- Zr2AgC [Cmcm]: r2SCAN meta-GGA permittivity at 633 nm (ε1) -1.8, permittivity at 633 nm (ε2) 18
- CrNbPt<sub>2</sub> [P4/mmm, no. 123]: r2SCAN meta-GGA resistivity times mean free path along worst axis 10.8 ×10⁻¹⁶ Ω m², spin polarisation of current -34 %
- Hf2Zr [I4/mmm]: r2SCAN meta-GGA formation energy 0.08 eV/atom
- Y2CuAl2 [C2/m]: r2SCAN meta-GGA colour CIELAB (L*) 76, colour CIELAB (a*) 4, colour CIELAB (b*) 5, colour CIELAB (C*) 7